DFT results

[r2SCAN] SrAcAl3O7 (Cmm2), neutral O vacancy, site 2a at 0 0 0.66, O-rich: energy of formation = 6.4 eV
[r2SCAN] Nb8Mn (I4/mmm), v_Mn[0], Mn-rich: energy of formation = 2.1 eV
[r2SCAN+rVV10] chalcopyrite AgInSe2 (I-42d), v_In[0], In-rich: energy of formation = 3.8 eV
[r2SCAN] Ti4GeN2 (Cmcm), v_Ge[0], Ge-rich: energy of formation = 2.2 eV
[r2SCAN] bcc W, v_W[0], W-rich: energy of formation = 3.6 eV [experiment: W (Im-3m): vacancy formation energy 4 eV (positron annihilation)]
[r2SCAN] SrPdSi3 (I4mm), v_Sr[0], Sr-rich: energy of formation = 3.6 eV
[r2SCAN] Zn2SiO4-III (Pnma), neutral Zn vacancy, Zn-rich: energy of formation = 7.2 eV
[r2SCAN] Ti4Mn2N (Fd-3m), v_N[0], N-rich: energy of formation = 4.1 eV
[r2SCAN] Y5Si2Bi (I4/mcm), v_Si[0], Si-rich: energy of formation = 2.8 eV
[r2SCAN] Sr2Zn2As3 (C2/m), v_Zn[0], 4i site at (0.46, 0, 0.19), Zn-rich conditions: energy of formation = 1.0 eV
[r2SCAN] YPdGa (Pnma), v_Ga[0], Ga-rich: energy of formation = 2.1 eV
[r2SCAN] wurtz-stannite Ag2CdSiS4, v_Si[0], Si-rich: energy of formation = 5.2 eV
[r2SCAN+rVV10] CdI2-type SnSe2, v_Sn[0], Sn-rich (remark: ends as Se on Sn's site beside a vacancy of Se): energy of formation = 3.0 eV
[r2SCAN] delafossite AgRhO2 (R-3m), neutral Rh vacancy, Rh-rich: energy of formation = 2.4 eV
[r2SCAN] Fe6Ge5 (C2/m), v_Fe[0], 4e site (0.25, 0.25, 0), under Fe-rich conditions: energy of formation = 0.4 eV
[r2SCAN] BiGaTeO6 (P312), v_O[0], O-rich: energy of formation = 2.8 eV
[r2SCAN] L12 TiPt3 (Pm-3m), neutral Ti vacancy, Ti-rich: energy of formation = 2.7 eV
[r2SCAN] AlZr3N2 (P6_3/mmc), v_Zr[0], lattice site 2a (0 0 0), μ_Zr at the Zr-rich limit: energy of formation = 3.7 eV
[r2SCAN] YSc4Al5 (P4/mmm), v_Al[0], Wyckoff position 2h (0.5, 0.5, 0.11), in the Al-rich limit: energy of formation = 1.2 eV
[r2SCAN+rVV10] MgCdGe2As4 (I-4), v_Ge[0], Ge-rich growth, Wyckoff site 2b at x = 0, y = 0, z = 0.5 (remark: ends as As on Ge's site beside a vacancy of As): energy of formation = 1.8 eV
[r2SCAN] Zr5Ga2C3 (R-3m), v_Zr[0], Wyckoff 6c, x = 0, y = 0, z = 0.19, zirconium-rich: energy of formation = 5.3 eV
[r2SCAN+U] CaCrF5 (C2/c), v_Ca[0], Ca-rich: energy of formation = 11.6 eV
[r2SCAN] Sr2Cu2CoO2S2 (I4/mmm), v_S[0], S-rich: energy of formation = 3.1 eV
[r2SCAN] Bi2Al4O9 (Pbam), neutral Al vacancy, site 4e at 0 0 0.26, Al-rich: energy of formation = 12.8 eV
[r2SCAN+rVV10] monoclinic TaS3, v_S[0], 2e site (0.84, 0.25, 0.93), under S-rich conditions: energy of formation = 0.8 eV
[r2SCAN] Ca4Al6O13 (I-43m), neutral O vacancy, site 2a at 0 0 0, O-rich: energy of formation = 6.2 eV
[r2SCAN] ordered AlAs0.5P0.5 (P-4m2), v_As[0], As-rich: energy of formation = 4.3 eV
[r2SCAN+rVV10] Mg2CdSe3 (Cc), neutral Mg vacancy, site 4a at 0 0.08 0, Mg-rich: energy of formation = 5.6 eV
[r2SCAN] Y3Ni7B2 (P63/mmc), neutral Ni vacancy, site 2a at 0 0 0, Ni-rich: energy of formation = 2.0 eV
[r2SCAN] HP2-SiS2 (P2_1/c), v_S[0], 4e site (0.26, 0.14, 0.25), under S-rich conditions: energy of formation = 2.3 eV
[r2SCAN] Ti3P-type Nb3Si (P4_2/n), v_Si[0], Si-rich: energy of formation = 4.2 eV
[r2SCAN+rVV10] Hg3Te2Cl2 (I2_13), v_Te[0], Te-rich: energy of formation = 1.5 eV